Simulation summary

Within scalar-relativistic r2SCAN, the isolated neutral Te–Hg diatomic system (lowest-energy spin-unrestricted solution found) is found to have an expectation value of S² (0.4 Å apart) of 2.01, an expectation value of S² (0.45 Å apart) of 2.00, an expectation value of S² (0.5 Å apart) of 2.01, an expectation value of S² (0.6 Å apart) of 6.01, an expectation value of S² (0.7 Å apart) of 1.01 and an expectation value of S² (0.8 Å apart) of 2.01.
Within scalar-relativistic r2SCAN, the isolated neutral Be–Al diatomic system (lowest-energy spin-unrestricted solution found) is found to have an expectation value of S² (2 Å apart) of 1.11 and an expectation value of S² (2.2 Å apart) of 1.06.